Calculated properties

compound & symmetry & functional & result \\
\hline
Cs2ZnVS4 & Fddd & r²SCAN+rVV10 shifted to the HSE06 gap & refractive index at long wavelengths 2.04; electronic permittivity 4.16; refractive index at 589 nm 2.19; birefringence at long wavelengths 0.202; birefringence at 589 nm 0.233; onset of direct absorption at 1 per μm 2.20 eV \\
Rb3Ac2InO6 & C2/m, no. 12 & r²SCAN shifted to the HSE06 gap & refractive index at long wavelengths 1.86; electronic permittivity 3.48; refractive index at 589 nm 1.90; birefringence at long wavelengths 0.066; birefringence at 589 nm 0.074; Abbe number 31 \\
MnV4Se8 & F-43m & r²SCAN shifted to the HSE06 gap & refractive index at long wavelengths 3.63; electronic permittivity 13.1; refractive index at 589 nm 3.48; onset of direct absorption at 1 per μm 1.12 eV; calculated onset above band gap 0.08 eV; onset of direct absorption at 10 per μm 1.37 eV \\
Na3CeF7 & Cm, no. 8 & r²SCAN shifted to the HSE06 gap & refractive index at long wavelengths 1.46; electronic permittivity 2.14; refractive index at 589 nm 1.48; birefringence at long wavelengths 0.029; birefringence at 589 nm 0.031; Abbe number 36 \\
BiPdSbO6 & P-31c, no. 163 & r²SCAN shifted to the HSE06 gap & refractive index at long wavelengths 2.51; electronic permittivity 6.31; refractive index at 589 nm 2.78; birefringence at long wavelengths 0.090; birefringence at 589 nm 0.079; onset of direct absorption at 1 per μm 2.50 eV \\
CsTbTe2 & P63/mmc, no. 194 & r²SCAN+rVV10 shifted to the HSE06 gap & refractive index at long wavelengths 2.48; electronic permittivity 6.15; refractive index at 589 nm 2.77; birefringence at long wavelengths 0.107; birefringence at 589 nm 0.203; onset of direct absorption at 1 per μm 2.77 eV \\
C10H24Br6Ga2P2 & P-1 & r²SCAN+rVV10 shifted to the HSE06 gap & refractive index at long wavelengths 1.75; electronic permittivity 3.05; refractive index at 589 nm 1.78; birefringence at long wavelengths 0.051; birefringence at 589 nm 0.054; Abbe number 36 \\
C35H30BrFN4O4 & P1 & r²SCAN+rVV10 shifted to the HSE06 gap & refractive index at long wavelengths 1.74; electronic permittivity 3.04; refractive index at 589 nm 1.80; birefringence at long wavelengths 0.199; birefringence at 589 nm 0.259; Abbe number 16 \\
Tl2NdTbS4 & P2/m, no. 10 & r²SCAN+rVV10 shifted to the HSE06 gap & refractive index at long wavelengths 2.58; electronic permittivity 6.68; refractive index at 589 nm 2.77; birefringence at long wavelengths 0.050; birefringence at 589 nm 0.065; onset of direct absorption at 1 per μm 3.04 eV \\
LaAs5 & P21/m & r²SCAN shifted to the HSE06 gap & refractive index at long wavelengths 4.01; electronic permittivity 16.1; refractive index at 589 nm 4.06; birefringence at long wavelengths 0.231; birefringence at 589 nm 0.966; onset of direct absorption at 1 per μm 0.86 eV \\
CsYCoCl6 & C2, no. 5 & r²SCAN+U+rVV10 shifted to the HSE06 gap & refractive index at long wavelengths 1.65; electronic permittivity 2.74; refractive index at 589 nm 1.68; birefringence at long wavelengths 0.011; birefringence at 589 nm 0.012; Abbe number 40 \\
C12H10Br2 & C2/c & r²SCAN+rVV10 shifted to the HSE06 gap & refractive index at long wavelengths 1.92; electronic permittivity 3.69; refractive index at 589 nm 2.00; birefringence at long wavelengths 0.380; birefringence at 589 nm 0.447; Abbe number 14 \\